c-In2O3, nearest-neighbor H_i–C_O pair, M_tot = 1 μ_B at q = 0, M_tot = 0 μ_B at q = -1 by HISS + one-dimensional multiphonon theory with HSE06 coupling (remark: one charge is never the lowest (negative U); the carrier changes its orbital on the way; such values missed their lab check badly, and real capture can be far faster) => direct MPE electron capture cross section at 300 K (initial charge 0) 8.1e-17 cm²
4H-SiC, nearest-neighbor F_i–V_Si pair, Si(h) site, total magnetization 0 μ_B (q = +1) and 1 μ_B (q = 0) by HISS + one-dimensional multiphonon theory with HSE06 coupling (remark: the same atoms are lower as another defect; the spin is unsure; such values missed their lab check badly, and real capture can be far faster) => σp (direct multiphonon, 300 K, q = 0) 1.8e-14 cm²